First-principles data

HSEsol gives Zn₃TeO₆ [R3] (constrained to the Ni₃TeO₆ lattice) a calculated energy band gap of 3.35 eV. PBE gives NiCo₄Si₁₀ [Immm] (+5.4% [100]/[001] shear strain) a calculated energy band gap of 0.00 eV. r2SCAN predicts that Bi₃Ba₄ [I4̄3d] (ε_biax = +0.75% in the (111) plane) has a calculated energy band gap of 0.00 eV. PBE predicts that SnCdO₂ [P4/nmm] has a calculated energy band gap of 0.00 eV. optB88-vdW predicts that AlPO₄ [I4̄] (ε_biax = -0.75% in the (001) plane) has a calculated energy band gap of 5.77 eV. Measurements on unstrained AlPO4 (phase not stated) find an optical gap of 8.1 eV. PBE0@PBE gives zinc-blende BN a calculated energy band gap of 6.49 eV. As measured, it has a band gap of 6.4 eV (zincblende, 300 K). HSEsol predicts that TiZrMg₂S₆ [R3] (under uniaxial strain of -3% in the [112̄0] direction, other dimensions fixed) has a calculated energy band gap of 1.79 eV. PBE gives ZrGeO4 [P21/m] a calculated energy band gap of 3.50 eV.